Simulation summary

DFT-LDA gives rutile-type TiO2 with 2 substitutional Al on the Ti sublattice and 1 vacancy on the O sublattice per 16-formula-unit cell (lowest-energy arrangement considered, (101) film with in-plane lattice parameters fixed to those of MoO2, SG P1) (remark: not checked against measurements; the rutile cell can't hold a distortion that may lower it; for one orientation of the dopants) a computed VBM–CBM gap of 2.13 eV. HSE06 on r²SCAN+rVV10 geometries predicts that wurtzite AlN with Ca on 25% of the cation sites and Zr on 25% of the cation sites (stress-free, one quasi-random Al24Ca12Zr12N48 cell, lowest unconstrained path found for polarization reversal in 48 formula units) has a computed VBM–CBM gap (at the transition state) of 2.27 eV. HSE06 on r²SCAN+rVV10 geometries predicts that HfO2 + 6.25 at.% Al (cation basis), orthorhombic Pbca, antipolar, with 1.56% of O sites empty to balance the dopant charge (lattice-matched to the polar phase's (111) plane under +1% biaxial strain, own minimum-energy orientation, cation disorder from a single Hf30Al2O63 SQS) (remark: not checked against measurements) has a computed VBM–CBM gap (counting any defect levels) of 5.47 eV. HSE06 on r²SCAN+rVV10 geometries predicts that rutile TiO2 with 1 Ti replaced by Ca and 2 interstitial hydrogen in a supercell of 8 formula units (lowest-energy config. found, stress = 0, SG Cm) (remark: not checked against measurements) has a computed VBM–CBM gap of 3.89 eV. optB88-vdW//rev-vdW-DF2 predicts that MoOBr3 in P21/c (remark: open d shells are described poorly without a U; on a k-mesh that can miss the band edges) has a computed VBM–CBM gap of 0.25 eV. r²SCAN+rVV10 gives an anatase TiO2 supercell of 8 formula units with 2 Sc and 2 Ta substituting for Ti (space group P-1, lowest-energy configuration sampled, fully relaxed at zero pressure) (remark: not checked against measurements) a computed VBM–CBM gap of 2.60 eV. r²SCAN+rVV10 gives LaAlO3 (perovskite) ((110) film coherently strained by -2% in plane, Imma space group) (remark: not checked against measurements) a computed VBM–CBM gap of 4.05 eV. DFT-LDA gives vacancy-compensated Ga-doped Pca2₁ Hf0.5Zr0.5O2, Ga on 6.25% of cation sites and vacancies on 1.56% of O sites (lattice-matched to the polar phase's (111) plane under +2% biaxial strain, own minimum-energy orientation, cation disorder from a single Hf15Zr15Ga2O63 SQS) (remark: not checked against measurements) a computed VBM–CBM gap (counting any defect levels) of 3.49 eV.